compound	space group	case	theory	result
LaRhGe<sub>3</sub>	No. 107	+2% equibiaxial strain in (001)	DFT (r2SCAN)	N(E) within ~0.2 eV of E<sub>F</sub> 0.350 states/eV per atom; strain energy E<sub>s</sub> 8.407 meV per atom; mean in-plane normal stress in the tension-positive convention 3.331 GPa
InBN<sub>2</sub>	No. 160	-	SCAN	effective mass of electrons 0.19 m_e
NaLaZr<sub>2</sub>O<sub>6</sub>	No. 123	-	hybrid DFT (HSE06)	calculated energy gap 4.66 eV
B<sub>2</sub>NP	No. 38	-	r2SCAN+D4	calculated E<sub>g</sub>^dir 1.409 eV